First-principles data

AsKMg (No. 129), (100) face, atoms: as cut / HSE06, as a correction to r2SCAN+rVV10 / ionisation potential at the HSE06 level: 4.28 eV / electron affinity (EA) from the HSE06 hybrid functional: 1.98 eV
Ti4PdZn (P4/mmm) / r2SCAN+rVV10 / average volume per atom: 16 Å^3/atom
Li2Mg22N7F25 (Pmm2) / HSE06 / calculated E_gap: 4.9 eV
La2S5Zr (No. 62) / r2SCAN+rVV10 / incompressibility: 85 GPa
Be2TeSe (Cmmm), As on Se's site / the study of a defect (r2SCAN+rVV10, against HSE06's band edges) / formation energy of the defect with the Fermi level at mid-gap, under growth conditions that favour it: -0.04 eV
AlLuO3 (No. 206) / r2SCAN / incompressibility: 179 GPa
NiO2 (No. 141) / r2SCAN+U / incompressibility: 126 GPa
Al4Fe3Ni (No. 123), (101) face / r2SCAN / work function Φ: 4.3 eV
L21 AlCu2Hf, (211) face / r2SCAN / surface energy: 2.0 J/m^2
Mg6Cr2RhV9O24 (C2/m) / r2SCAN / E_f: -2.6 eV per atom
As5Nb8Si11 (No. 25) / r2SCAN / E_f: -0.6 eV per atom
ordered Ge0.75Si0.25O2 (No. 154) / r2SCAN / incompressibility: 43 GPa
Co2O35Sc2Sr15Ti6 (No. 2) / r2SCAN / density: 5.05 g cm⁻³ / decomposition energy (negative if stable): 15 meV per atom / cohesive energy (E_coh): 5.96 eV per atom
Ba2CuGa (No. 194) / rev-vdW-DF2 / density: 4.60 g cm⁻³ / decomposition energy (negative if stable): 21 meV per atom / DOS at E_F: 0.71 per eV per atom
cooperite (PtS), (112) face / r2SCAN+rVV10 / surface energy: 1.4 J/m^2
Tl2O (Immm) / HSE06 / calculated E_gap: 0.7 eV